With PBE0-D3(BJ)/SMD//B3LYP-D4 with no outer waters, we obtain for the aqueous conversion of [Hf(C2H4NO2)(C2H5NO2)(OH)(H2O)3]²⁺ (pentagonal bipyramidal, singlet, ligand bound by 1 amine N and 2 carboxyl O, protonated at amine N) to [Hf(C2H4NO2)(C2H5NO2)(OH)(H2O)4]²⁺ (dodecahedral, singlet, ligand bound by 1 amine N and 2 carboxyl O, protonated at amine N) (balanced by liquid water; ligand, in any protonation state: glycinate) (remark: not checked against measurements) a change in standard Gibbs free energy at 25 °C of 16.6 kJ/mol.
With r2SCAN on HSE06 geometries, we obtain for Ga on Si's site next to S on Si's site in diamond cubic Si (space group Fd-3m) (charge 0, spin 1/2, about C3v symmetry, nucleus: Ga with 3 Si at 2.38 Å and 1 S at 2.59 Å, part of the defect, 4.0 Å from the atom with the most spin) (remark: probably depends on the cell's size; the isotropic part lacks core polarization; in a test radical the isotropic part was over 25% off the all-electron value) an isotropic hyperfine parameter a(⁶⁹Ga) of 9.17 MHz and an axial hyperfine coupling constant b of ⁶⁹Ga (with A∥ = a + 2b) of 4.81 MHz.
With r2SCAN ΔSCF, we obtain for Na on Cu's site next to a vacancy of Cu in Cu2O (space group Pn-3m) (charge -1, atom: Cu with 2 O at 1.83 to 1.86 Å, 2.9 Å from the defect) (remark: such values missed their lab check, which had only other elements) a Cu 2p core-level shift relative to the perfect crystal of -0.55 eV, an initial-state term of ΔEB(Cu 2p) (defective minus perfect crystal) of -0.55 eV and a final-state term of the Cu 2p CLS (referenced to the defect-free bulk) of 0.00 eV.
Calculations on a Si dangling bond (backed by three N) after F addition, near the interface of Si3N4 on the polar faces of GaN (interface 2, GaN (000-1) (N face)/amorphous Si3N4, d = 5.1 Å into the Si3N4) with HSE06 (remark: one site in one model; the site was built around H, so may be tight; a lower structure may be missing; not checked against measurements) yield an energy change upon passivation, with atoms supplied by or released as F2 molecules and the Fermi energy at the center of the GaN bandgap (negative when exothermic) of -5.71 eV and a passivation ΔE (exothermic negative) for reaction with HF giving off 1/2 H2, Fermi level at gap center of GaN of -2.80 eV.
With ωB97M-V/SMD//B3LYP-D4, we obtain for aqueous-phase scission of the germanium–oxygen bond in Ge(OH)3-OGe(OH)3 (a molecular model for GeO2) by the F⁻ ion (1 M etchant, 4 more waters treated explicitly, associative channel) (remark: this method missed its lab check) a contribution of the gas-phase electronic energy to Δ‡G at T = 25 °C of 95.4 kJ/mol, a continuum solvation correction ΔΔG_solv to the free-energy barrier at 25 °C of -27.3 kJ/mol, a vibrational zero-point term in the activation Gibbs energy at T = 25 °C of -11.8 kJ/mol, a ΔH_therm contribution to ΔG‡(25 °C) of -3.2 kJ/mol and an entropic component of the activation free energy (−TΔS, 25 °C) of 7.3 kJ/mol.
Calculations on a threefold-coordinated Ge with two Si and one Ge neighbours and an unpaired dangling bond, near SiO2 on relaxed Si0.5Ge0.5(001) (0.5 Å into the Si0.5Ge0.5 from interface 2, total charge 0, reaction: Ge-H + HCl → Ge-Cl + H2) with HISS + transition-state theory with a kT/h prefactor (remark: one path at one site in one model; not checked against measurements) yield a log10 of the ZPE-corrected reverse rate constant in s⁻¹ at 125 °C of -1.9 and a log10 of the ZPE-corrected reverse rate constant in s⁻¹ at 400 °C of 4.4.
Calculations on the aqueous equilibrium [Sc(H2O)7]³⁺ + Br⁻ ⇌ [ScBr(H2O)5]²⁺ + 2 H2O with r2SCAN-D4/SMD//B3LYP-D4 with 12 explicit outer waters (remark: the same calculation in ωB97M-V/SMD missed its lab check; the method's mean absolute error on like measurements is 2.9 log units; a species may have a lower form) yield a log K for binding at 25 °C of 0.9.
With LAK on r2SCAN geometries, we obtain for an O atom (bonded to 1 In and 2 Zn at 1.82 to 2.14 Å) in In-Ga-Zn oxide (amorphous, 1:1:2 metal atomic ratio) (defect-free, melt-quenched sample 8) (remark: such values missed their lab check; a learned potential made the glass) a ¹⁷O quadrupole coupling C_Q (eQV_zz/h) of 3.50 MHz.
Calculations on MoHCp adsorbed on Si-terminated Mo5Si3(110) with rev-vdW-DF2 yield a shortest Mo–Si bond length between adsorbate and surface of 2.44 Å, a nearest-neighbour distance from adsorbate Mo to surface Mo of 3.01 Å, a shortest H–Mo bond length between adsorbate and surface of 1.90 Å, a largest Mo-C bond length inside the adsorbate of 2.34 Å, an internal C-C bond length of the adsorbate of 1.43 Å and an intra-adsorbate Mo–H bond length of 1.84 Å.
Calculations on a Zn atom (bonded to 4 O; 1.85 Å from the defect) at an O vacancy (charge 0; the missing O was bonded to 1 Ga and 3 Zn; nearest metals Ga at 1.4 Å, Zn at 1.7 Å, Zn at 1.8 Å, Zn at 2.5 Å and Zn at 3.5 Å) in In-Ga-Zn oxide (amorphous, 1:3:6 metal atomic ratio) with LAK on r2SCAN geometries (remark: such values missed their lab check; a learned potential made the glass) yield a ⁶⁷Zn NQCC (C_Q) of 23.5 MHz.
Calculations on the point defect C_{i} in gamma-indium(II) selenide with r2SCAN+rVV10 with HSE06 band edges (remark: a lower state may be missing) yield a lowest value of q among the stable charge states of -1 e.
Calculations on the removal of one surface atom as SiCl4(g) on initially clean β-Si3N4(10-10) with 2.3 N/nm² replaced by Cl (3 Cl per N) (1.32 nm² slab cell) with RPBE//r2SCAN+rVV10 (remark: not checked against measurements; a rebuilt layer, which a real surface needn't reach; an upper bound) yield an energy of removal at the most favourable site found, using surface ligands where any are needed of 4.62 eV.